Simulation summary

The etch step (*O)3Sn(OH) + HCl(g) → (*O)3SnCl + H2O(g) (HCl replacing OH; Sn in place of the reacting Si atom) on α-cristobalite SiO2(101) surface with 4.9 single silanols/nm² (in-plane cell area of 1.63 nm²) was studied in r2SCAN+rVV10 (remark: this method missed its lab check on barriers; a higher saddle may lie on the way; the saddle covers only a later part of the step), where its reaction barrier relative to the initial structure of the pathway equals 0.28 eV, its barrier height relative to the separated reactants equals -0.94 eV and its overall activation energy (maximum energy rise from any state to any later state, desorption included) equals 0.70 eV.
Within HSE06-D3(BJ)//r2SCAN+rVV10 with a CCSD(T) cluster correction, the reaction Ga(CH3)3(g) + H* → Ga(CH3)2* + CH4(g) (exchange with a surface group; the two bonds swap partners) at a surface Si atom on H-terminated Si(110) (simulation cell of area 1.25 nm²) (remark: not checked against measurements) is found to have a forward barrier from the adsorbed state of 1.53 eV, an E_TS relative to the separated reactants of 1.06 eV, a transition-state energy relative to the adsorbed products of 2.05 eV and an overall activation energy (maximum energy increase from any state to any later state, including desorption) of 1.53 eV.